LDA gives Sn2Pb3SeTe4 [I4/mmm] a C44 of 16.13 GPa, a Poisson's ratio νH in the Hill approximation of 0.250, a speed of sound (longitudinal, polycrystalline) of 3.378 km/s, a transverse elastic wave velocity in the polycrystal of 1.950 km/s and a Debye temperature from elastic wave velocities of 206.4 K.